DFT results

[WC] TiW₂Ga₃ [Cmmm] (remark: doubtful: it includes the strain energy of another functional's geometry): heat of formation = -0.04 eV per atom
[rev-vdW-DF2] Al₃Se₂S [P3m1], at 3 GPa: C33 = 77.69 GPa, C44 = 19.11 GPa, isotropic Poisson ratio (VRH) = 0.275
[PBEsol] B₇As₃Sb₄ [R3], -2.4% biaxial strain in the (0001) plane: hole eff. mass (directional harmonic avg.) = 0.239 m0, average in-plane stress (tensile positive) = -8.118 GPa
[r2SCAN+rVV10] RuF₂Cl₂ [Cmmm] (remark: not the ground state): volume per atom = 17.4 Å³ per atom
[PBEsol] ZrSeTe [I2₁2₁2₁], +1% uniaxial strain along [010], other dimensions held: optical absorption threshold at 10 per micron = 1.565 eV, reflectivity at 589 nm = 37.87 %, index of refraction at 589 nm = 3.744, extinction coefficient k at 589 nm = 1.264, index of refraction at 193 nm = 1.482, extinction coefficient k at 193 nm = 1.238
[PBEsol] layered perovskite Sr₂TiO₄, +1% biaxial strain in the (001) plane (remark: doubtful): electron effective mass m* = 0.60 m0
[MACE-MPA-0+D3(BJ) (machine-learned potential)] MgZrS₂ [P6₃/mmc]: volume per atom = 17.0 Å³ per atom
[MS-B86bl] Nb₃IrPdIn₃ [P6̄] (remark: doubtful: it includes the strain energy of another functional's geometry): heat of formation = -0.23 eV per atom